Computed values

compound & symmetry & system & functional & result \\
\hline
LuPdTe & F$\bar{4}$3m & - & r²SCAN+rVV10 & theoretical density 9.77 g/cm^3; energy above the convex hull of competing phases 387 meV atom⁻¹; E$_{coh}$ per atom 4.73 eV atom⁻¹; DOS at the Fermi level 0.62 per eV per atom \\
RaCuN & P4/mmm & - & r²SCAN+rVV10 & volume 21 A^3/atom \\
HfO2: monoclinic HfO2 with 1 F, 3 O and 1 Si added, and 1 Hf removed, in charge state −1, structure c874a1 & - & - & DFT (r2SCAN) & energy difference ΔE with respect to the starting configuration 0.12 eV \\
BeInF$_3$ & Pbcm & (010)-oriented surface & r²SCAN+rVV10 & VBM depth below vacuum 6.4 eV \\